Computed values

rutile SnO2, O-site C, charge -1, 1 unpaired electron | r²SCAN | on-site force constant of C (softest direction): 4.6 eV/Å² | on-site force constant of C (intermediate direction): 20.8 eV/Å² | on-site force constant of C (stiffest direction): 33.4 eV/Å²
alpha-Ga2O3 in R-3c, O-site C, charge -1, 1 unpaired electron | r²SCAN | on-site force constant of C (softest direction): 9.9 eV/Å² | on-site force constant of C (intermediate direction): 21.2 eV/Å² | on-site force constant of C (stiffest direction): 27.4 eV/Å²